Simulation summary

formula	system	theory	remark	stable charge with the Fermi level at the VBM of Si0.75Ge0.25 [e]	stable charge with the Fermi level at the CBM of Si0.75Ge0.25 [e]
a Si dangling bond (backed by two Si and one O) with added S near the interface of SiO2 on Si0.75Ge0.25(001) strained to Si	0.8 Å into the Si0.75Ge0.25 from interface 2	TASK	one site in one model; shallow levels aren't counted; a lower structure may be missing; the passivant also bonds to other atoms	1	-1